Simulation summary

Crystal, Space group, System, Method, Remark, Result
Au₃TaTe₄, No. 111, -, optB88-vdW, -, density of states within about 0.2 eV of the Fermi level 0.098 states/eV per atom
Ni₃Ga, No. 139, -0.75% uniaxial strain along [110], HISS, -, "density of states within about 0.2 eV of the Fermi level 0.395 states/eV per atom; mean Fermi velocity 5.538 10⁵ m/s; energy relative to the unstrained cell 0.259 meV/atom; uniaxial stress, positive in tension -1.038 GPa"
La₅SeP₄, No. 166, -, DFT-r2SCAN, -, density of states within about 0.2 eV of the Fermi level 0.241 states/eV per atom
Ta7W, C2/m, +2.25% shear strain between [010] and [001], DFT-r2SCAN, -, density of states within about 0.2 eV of the Fermi level 1.080 states/eV per atom; energy relative to the unstrained cell 2.018 meV/atom; shear stress 1.592 GPa
SrNiCuZn, No. 160, -, TASK, -, density of states within about 0.2 eV of the Fermi level 0.391 states/eV per atom; mean Fermi velocity 5.719 10⁵ m/s
Cr₃GaN, No. 63, on the lattice of Ti3GaN, HSE12s, -, density of states within about 0.2 eV of the Fermi level 0.241 states/eV per atom; spin polarisation near the Fermi level 49.97 %; largest spin moment on one atom 3.345 μB
ZrSc₂Pt₃Hg₃, No. 38, -, DFT-PBEsol, -, density of states within about 0.2 eV of the Fermi level 0.721 states/eV per atom
CoPd₂Zn, No. 99, -, DFT-PBEsol, -, density of states within about 0.2 eV of the Fermi level 0.800 states/eV per atom; mean Fermi velocity 3.119 10⁵ m/s; spin polarisation near the Fermi level -53.16 %; largest spin moment on one atom 1.589 μB; magnetocrystalline anisotropy (positive for an easy axis) 0.091 meV/atom; magnetocrystalline anisotropy per volume (positive for an easy axis) 1.114 MJ/m³
Co₂Pd₂Pt, No. 107, -, DFT-HSE06, -, density of states within about 0.2 eV of the Fermi level 0.421 states/eV per atom; spin polarisation near the Fermi level -40.49 %; largest spin moment on one atom 2.224 μB
ZrPdSi3, P2/m, -, DFT-HSE06, -, density of states within about 0.2 eV of the Fermi level 0.190 states/eV per atom
HfPtGe, No. 186, -, WC, -, density of states within about 0.2 eV of the Fermi level 0.250 states/eV per atom
Sc₃Rh₂Pt, No. 123, -3% biaxial strain in the (001) plane, DFT-HSE06, "doubtful: the k-mesh, or the interpolation on it, may be too coarse", "density of states within about 0.2 eV of the Fermi level 0.387 states/eV per atom; energy relative to the unstrained cell 23.81 meV/atom; mean in-plane stress, positive in tension -0.708 GPa"